r²SCAN+SOC run on HfWRuC [P-6m2, #187], neutral W vacancy, pure-element reservoirs, 32-atom supercell finished: E_form = 3.5 eV
DFT-PBEsol run on AgCd2AlS4 [I-42m, #121] finished: VRH shear modulus G = 19.33 GPa, Hill-averaged Young's modulus = 52.90 GPa, elastic stiffness constant C11 = 83.74 GPa, elastic stiffness constant C12 = 59.61 GPa, elastic stiffness constant C13 = 59.15 GPa